Computed values

formula & symmetry & case & functional & result & measured \\
\hline
NbBe12 & I4/mmm, #139 & - & r²SCAN & spin polarization of the current (negative for minority spin) 0.0 %; smallest principal value of the plasma frequency tensor 4.21 eV; max. eigenvalue of the ωp tensor 5.55 eV; ρ0λ 16.1 10⁻¹⁶ Ω m²; resistivity–mean free path product along the most favorable axis 11.3 10⁻¹⁶ Ω m²; ρ0λ along the worst transport axis 20.5 10⁻¹⁶ Ω m² & - \\
NaN3 & I4/mcm, #140 & - & r²SCAN & average volume per atom 13 Å³/atom & - \\
Tc2Ga3Ge3 & P2_1/c, #14 & - & PBEsol & volumetric mass density 7.28 g/cm^3; DOS at EF 0.33 per eV per atom & - \\
MgGeN2 & I-42d, #122 & - & r2SCAN+rVV10 & average volume per atom 12 Å³/atom & - \\
antiperovskite Sc3AlC & Pm-3m & - & r²SCAN & plasmonic figure of merit −ε′/ε″ at 633 nm 0.00; spectral reflectance at 633 nm 40 %; difference in reflectivity between polarization directions at a wavelength of 633 nm 0 points & - \\
Cu2MgSnSe4 & I-42m & - & r2SCAN+rVV10 & volumetric mass density 5.13 g/cm^3; energy relative to the most stable decomposition products 29 meV/atom; cohesive energy Ec 3.65 eV atom⁻¹ & density 5.197 g/cm³ (tetragonal, X-ray density) \\
LaIrIn5 & P4/mmm & - & r²SCAN & E_f -0.5 eV atom⁻¹ & - \\
BaGe(AsO4)2 & C2/m, #12 & - & r²SCAN & average volume per atom 14 Å³/atom & - \\
TlSeH & P4/nmm, #129 & - & r²SCAN & E_f -0.2 eV atom⁻¹ & - \\
ScBeC & P-6m2, #187 & - & r²SCAN & volumetric mass density 3.58 g/cm^3; energy relative to the most stable decomposition products -44 meV/atom; cohesive energy Ec 5.69 eV atom⁻¹; DOS at EF 0.35 per eV per atom & - \\
Ba2NF & R-3m & temperature: 300 & PET-OMAD, anharmonic (SCPH), static frequency at 300 K (on a structure that the potential relaxed and DFT didn't) & static-limit frequency of the softest q = 0 optical phonon at 300 K from SCPH with a machine-learned force field 54 cm-1 & - \\
Hf2MoB2 & P4/mbm & - & r²SCAN & net spin moment 0.0 μ_B/atom & - \\